WRuNi2 (P4/mmm) by DFT-r2SCAN -> bulk resistivity at room temperature 19.9 μΩ·cm
ZnCd2 (Fm-3m), in the ZnSn2 lattice by DFT-r2SCAN (remark: doubtful: two programs disagree under PBEsol) -> bulk resistivity at room temperature 14.4 μΩ·cm
SrAu2PdGe (Imm2) by DFT-PBEsol -> bulk resistivity at room temperature 21.0 μΩ·cm
Ti2WNi (P4/mmm) by DFT-PBEsol -> bulk resistivity at room temperature 24.5 μΩ·cm
HfMoSi (Fmmm) by DFT-r2SCAN -> bulk resistivity at room temperature 51.5 μΩ·cm
HfTaNbMo3 (Cmm2) by DFT-PBEsol -> bulk resistivity at room temperature 13.4 μΩ·cm
TaMo (Cmme) by DFT-PBEsol -> bulk resistivity at room temperature 7.0 μΩ·cm
TiNi (Pnma), in the TiIr lattice by DFT-r2SCAN (remark: doubtful) -> bulk resistivity at room temperature 141.3 μΩ·cm; vs experiment: unstrained TiNi (martensite, P21/m): resistivity 80 μΩ cm